At the r2SCAN+rVV10 with HSE06 band edges level, a tellurium monovacancy in ordered Hg0.5Cd0.5Te (space group P3m1) (1b site (1/3, 2/3, 0.87), under the growth conditions most favorable for the defect) (remark: further charges may be stable) shows a formation energy E_f of the defect with charge +2 for a Fermi level at the top of the valence band of 0.68 eV and a formation energy E_f of the defect with charge 0 for a Fermi level at the top of the valence band of 1.27 eV.
According to r2SCAN, the (121) face of Ho2AlSi2 (space group Immm) (Ho-terminated, with Si beneath) has a surface energy σ of 1.25 J m⁻².
At the r2SCAN with HSE06 band edges level, a nitrogen-for-oxygen substitution in CaFe2O4-type strontium yttrate (4c site (0.29, 0.25, 0.82)) (remark: further charges may be stable) shows a number of unpaired electrons (q = +3) of 0.00, a number of unpaired electrons (q = +2) of 1, a number of unpaired electrons (q = 0) of 1 and a number of unpaired electrons (q = -1) of 0.00.
At the r2SCAN level, the (110) surface of Nb5AlSn2 (space group I4/mcm) (ending in Nb2Sn2 over 2 Nb and, on the other side, ending in 2 Nb over Sn) shows a surface energy γ̄ (mean of top and bottom surfaces) of 1.95 J m⁻² and a tensile surface stress averaged over both faces and all in-plane directions of 3.1 N/m.